Crystal; Symmetry; Functional; Reflectance (450 nm) [%]; Reflectance (550 nm) [%]; Reflectance (633 nm) [%]; Reflectance (650 nm) [%]
Rh3Fe3V2; Pmmm; r²SCAN; 67; 67; 63; 63
GaRu2Sc2; P4/mbm; r²SCAN; 54; 56; 57; 57